DFT results

PET-OMAD-S (machine-learned potential) predicts that Sc<sub>4</sub>RhPd<sub>2</sub>Au (#166) (remark: without LO-TO splitting) has a highest-frequency Γ mode without LO–TO splitting of 250 cm^-1.